Computed values

Y2HfP3 (C2/m, No. 12) was studied in BEEF-vdW, where its density of states within about 0.4 eV of the Fermi level equals 0.264 states/eV per atom.
Ag substituting for Rh in Hf2RuRh (Fm-3m) (1 in 8) was studied in r2SCAN meta-GGA, where its density of states within about 0.4 eV of the Fermi level equals 0.663 states/eV per atom.
Within r2SCAN meta-GGA, substitutional tantalum on the hafnium site (next to 6 N) in Hf2VCN2 (P3m1, No. 156) (1 in every 8 substituted) (remark: doubtful: the cells may differ in a second way, such as a distortion that only some of them made, so their differences needn't come from the stated change) is found to have a density of states within about 0.4 eV of the Fermi level of 0.359 states/eV per atom.
Substitutional antimony on the molybdenum site (next to 4 S and 2 Se) in MoVS3Se (P1, No. 1) (1 in every 4 substituted) was studied in TASK, where its density of states within about 0.4 eV of the Fermi level equals 0.448 states/eV per atom.
A neutral gold-on-iridium antisite in Ir2AuZn3 (Cmmm, No. 65) (24-atom supercell) was studied in HSE06 hybrid DFT, where its density of states within about 0.4 eV of the Fermi level equals 0.180 states/eV per atom.
D022 VPt3 was studied in rev-vdW-DF2, where its density of states within about 0.4 eV of the Fermi level equals 0.973 states/eV per atom, its spin polarisation near the Fermi level equals 19.28 % and its largest spin moment on one atom equals 0.575 μB. When VPt3 (phase not stated) is measured, the ordered moment is 1 μB (for V, 1.7 K, atomically ordered).
Within DFT (PBEsol), Pd9Te16N2 (C2/m, No. 12) (dopants close together) is found to have a density of states within about 0.4 eV of the Fermi level of 0.495 states/eV per atom and an interaction energy of the pair (negative for attraction) of -0.472 eV.
Within rev-vdW-DF2, Hf2ZrN2 (R3m) is found to have a density of states within about 0.4 eV of the Fermi level of 0.414 states/eV per atom.
Within DFT (PBEsol), BaSr3Au2O (Immm, No. 71) is found to have a density of states within about 0.4 eV of the Fermi level of 0.591 states/eV per atom.
ScHfZr2 (P4/mmm, No. 123) was studied in mBEEF, where its density of states within about 0.4 eV of the Fermi level equals 1.393 states/eV per atom.
Within HSE06 hybrid DFT, ordered Mg3In0.5Al0.5 (P4/mmm, No. 123) is found to have a density of states within about 0.4 eV of the Fermi level of 0.374 states/eV per atom.
Sr2AgB2S6 (C2/m, No. 12) was studied in r2SCAN meta-GGA, where its density of states within about 0.4 eV of the Fermi level equals 0.125 states/eV per atom.
Within r2SCAN+SOC, a neutral Ge vacancy (6-fold site) in IrPtGe2 (P21/m) (32-atom cell) is found to have a density of states within about 0.4 eV of the Fermi level of 0.321 states/eV per atom.
Within r2SCAN meta-GGA, a neutral tantalum-on-niobium antisite (site 3 of 3) in Ta8Nb5 (P-1, No. 2) (26-atom supercell) is found to have a density of states within about 0.4 eV of the Fermi level of 1.258 states/eV per atom.
Co2Zr2TiGe4 (Cm) was studied in r2SCAN meta-GGA, where its density of states within about 0.4 eV of the Fermi level equals 0.601 states/eV per atom and its energy of mixing from Co2Ti3Ge4 and Co2Zr3Ge4 in the C2/m structure equals -8.652 meV/atom.
Within r2SCAN meta-GGA, MgSc3N (Pm-3m, No. 221) is found to have a density of states within about 0.4 eV of the Fermi level of 0.780 states/eV per atom.